First-principles data

Al3 Ga1 N4 (space group P-43m), +1.5% biaxial strain in (111), no Poisson relaxation | r²SCAN | mean nearest-neighbour distance 1.910 Å | min. N–1NN distance 1.901 Å | longest N–neighbour distance in the first coordination sphere 1.973 Å
Br6 Cu1 Hf1 Li1 (space group R3), +0.75% [1-100]/[0001] shear strain | r2SCAN+D3(BJ) | mean nearest-neighbour distance 2.477 Å | min. Hf–1NN distance 2.544 Å | longest Hf–neighbour distance in the first coordination sphere 2.704 Å
Ge1 Mo1 Y1 (space group P4/nmm), using the YTaGe cell parameters | PBEsol | mean nearest-neighbour distance 2.784 Å | ⟨d⟩ from the Mo site to its 8 NNs 2.760 Å
3R-CuInO2, +1.5% strain along [11-20], no Poisson relaxation | HSE06 | mean nearest-neighbour distance 1.928 Å | min. Cu–1NN distance 1.843 Å | longest Cu–neighbour distance in the first coordination sphere 1.843 Å